{"formula": "triclinic C10H8Br2F2N2Pd", "sg": "P-1, no. 2", "case": "under an applied pressure of 1 GPa", "xc": "rVV10", "maximum first-shell bond length around fluorine [Å]": 2.252, "volumetric strain [%]": -6.210}
{"formula": "Mg2ZnSb2", "sg": "Ibam", "xc": "vdW-DF2", "remark": "doubtful: it includes the strain energy of another functional's geometry", "heat of formation [eV per atom]": -0.16}
{"formula": "Bi2WO6", "sg": "C2/m", "case": "-1.5% uniaxial strain along [010]", "xc": "mBJ", "calculated minimum direct energy gap [eV]": 2.858}
{"formula": "rhombohedral Mo3Ti2", "sg": "R-3m, no. 166", "xc": "HSE03", "calculated E_g [eV]": 0.00}
{"formula": "Rh2CoAs", "sg": "I4/mmm", "xc": "HSE06", "mean density of states in a window of roughly ±0.2 eV centred on E_F [states/eV per atom]": 0.290, "spin polarisation near the Fermi level [%]": 8.44, "maximum local spin moment [μB]": 2.295}
{"formula": "tetragonal Al3Mn4Ta", "sg": "P4/mmm, no. 123", "xc": "PET-OMat-S (machine-learned potential)", "remark": "without LO-TO splitting", "highest Γ-point phonon frequency [cm⁻¹]": 326}
{"formula": "tetragonal ZnNi2Ti", "sg": "P4/mmm, no. 123", "xc": "HSE06", "min. optical phonon freq. at Γ (imag. as negative) [cm⁻¹]": 153.7}
{"formula": "monoclinic TiZrHfS3Se3", "sg": "Cm, no. 8", "xc": "r2SCAN", "strong-absorption onset (α = 10 μm⁻¹) [eV]": 1.385, "reflectance at 589 nm [%]": 44.40, "refractive index at 589 nm": 3.551, "extinction coefficient at 589 nm": 2.199, "refractive index at 193 nm": 1.822, "extinction coefficient at 193 nm": 1.781}
{"formula": "rhombohedral ZnNi2AgSc4", "sg": "R-3m, no. 166", "xc": "HISS", "mean density of states in a window of roughly ±0.2 eV centred on E_F [states/eV per atom]": 0.513}
{"formula": "orthorhombic Hf2CaBaO6", "sg": "Amm2, no. 38", "xc": "SevenNet-l3i5 (machine-learned potential)", "remark": "without LO-TO splitting", "highest Γ-point phonon frequency [cm⁻¹]": 760}
{"formula": "FePt2Ga", "sg": "I4/mmm", "case": "+1% uniaxial strain along [001]", "xc": "OFR2", "net spin moment [μ_B/atom]": 0.84}
{"formula": "Cd3Zn2Se5", "sg": "I-4m2", "xc": "PET-OMAD-S (machine-learned potential)", "isotropic shear modulus μ (Hill approximation) [GPa]": 19.70, "isotropic Young's modulus in the Voigt–Reuss–Hill (VRH) scheme [GPa]": 52.79, "C11 [GPa]": 85.73, "C12 [GPa]": 29.90, "C13 [GPa]": 47.64, "C33 [GPa]": 72.90}
{"formula": "orthorhombic FeCu3Se2S2", "sg": "Cmm2, no. 35", "xc": "PBEsol", "volume [A^3/atom]": 19.1}
{"formula": "FeMoCo16", "sg": "C2/m", "xc": "PBEsol", "volume [A^3/atom]": 10.6}
{"formula": "C7H3F2N", "sg": "P21/m", "case": "at 2 GPa", "xc": "HSE06+D3(BJ)", "remark": "doubtful", "hole conductivity effective mass (directional harmonic mean) [mₑ]": 2.363}
{"formula": "CaP4", "sg": "P21/c", "xc": "PBEsol", "K_0 [GPa]": 51}
{"formula": "monoclinic SnGe5SeTe5", "sg": "Cm, no. 8", "case": "uniaxial strain ε = +3% along [001]", "xc": "PBEsol0", "remark": "doubtful: the cells may differ in a second way, such as a distortion that only some of them made, so their differences needn't come from the stated change", "calculated minimum direct energy gap [eV]": 1.282}
{"formula": "tetragonal AlRu2Y3", "sg": "P4/mmm, no. 123", "xc": "LDA", "volume [A^3/atom]": 19.7}
{"formula": "YWO4", "sg": "Cmmm", "xc": "r2SCAN", "maximum first-shell bond length around tungsten [Å]": 2.050}
{"formula": "tetragonal Ni9Pt2Ge", "sg": "I4/mmm, no. 139", "case": "I4/mmm site ordering, fraction of unlike pairs = 67%", "xc": "r2SCAN", "net spin moment [μ_B/atom]": 0.54}
{"formula": "HfRu3Si4", "sg": "Pm", "xc": "r2SCAN", "remark": "doubtful: it includes the strain energy of another functional's geometry", "heat of formation [eV per atom]": -0.49}
{"formula": "C4H9Cl2F3O3PTeSb", "sg": "P21/c", "xc": "r2SCAN+D3(BJ)", "remark": "doubtful: two programs disagree under rVV10", "hole conductivity effective mass (directional harmonic mean) [mₑ]": 3.679}
{"formula": "monoclinic C16H6N4O4", "sg": "P2_1, no. 4", "case": "under an applied pressure of 6 GPa", "xc": "rVV10", "min. optical phonon freq. at Γ (imag. as negative) [cm⁻¹]": 47.58}
{"formula": "hexagonal TlIn2RbSe4", "sg": "P-6m2, no. 187", "xc": "r2SCAN", "volume [A^3/atom]": 28.0}
{"formula": "trigonal Zn2Ag2Sr3P4", "sg": "P-3m1, no. 164", "xc": "PET-OMat-S (machine-learned potential)", "volume [A^3/atom]": 22.7}
{"formula": "Zn3Hg5Se4Te4", "sg": "P3m1", "case": "Cm order with 50% unlike pairs", "xc": "PET-MAD-S 1.6 (machine-learned potential)", "K_0 [GPa]": 46}
{"formula": "β-Mg2P2O7", "xc": "r2SCAN", "strong-absorption onset (α = 10 μm⁻¹) [eV]": 8.340, "reflectance at 589 nm [%]": 5.654, "refractive index at 589 nm": 1.624, "extinction coefficient at 589 nm": 0.000, "refractive index at 193 nm": 1.787, "extinction coefficient at 193 nm": 0.000, "lab value": "Mg2P2O7 (monoclinic, P21/c): refractive index 1.604 (at 589 nm, anisotropic crystal)"}
{"formula": "rhombohedral KB2AsO6", "sg": "R-3, no. 148", "xc": "DD-PBE0", "calculated minimum direct energy gap [eV]": 7.744}
{"formula": "trigonal Zn2Be2S3Se", "sg": "P3m1, no. 156", "xc": "PBEsol", "K_0 [GPa]": 81}
{"formula": "Ti5Co4Ag", "sg": "P4/mmm", "xc": "SevenNet-0 (machine-learned potential)", "K_0 [GPa]": 146}
{"formula": "TaCo2", "sg": "Fd-3m", "xc": "PBEsol+SOC", "mean density of states in a window of roughly ±0.2 eV centred on E_F [states/eV per atom]": 1.412, "maximum local spin moment [μB]": 0.285, "highest atom-resolved orbital moment m_L in absolute value [μB]": 0.021}
{"formula": "Sr2WO4", "sg": "I4/mmm", "case": "+3% biaxial strain in the (100) plane, other dimensions held", "xc": "r2SCAN", "mean nearest-neighbor separation [Å]": 2.189, "shortest W nearest-neighbour distance [Å]": 1.988, "maximum first-shell bond length around tungsten [Å]": 2.142}